[r2SCAN+rVV10] Co3GaAl2 (P4/mmm), copper at the gallium position (Cu_Ga), site fraction 1/4: density of states within about 0.4 eV of the Fermi level = 0.392 states/eV per atom
[DFT-LDA] PtNi3Si2 (P4mm), germanium at the silicon position (Ge_Si) (next to 5 Ni and 4 Pt), site fraction 1/8: density of states within about 0.4 eV of the Fermi level = 0.256 states/eV per atom